DFT results

r2SCAN meta-GGA predicts that a Ge-on-Zn substitution (Ge$_\text{Zn}$) in zincblende SeZn (in the q = +2 charge state) has a d_Ge–Se (4 nearest Se) of 2.41 angstrom and a Ge–Se bond-stretching force constant (4 nearest Se neighbours) of 6.4 eV/Å².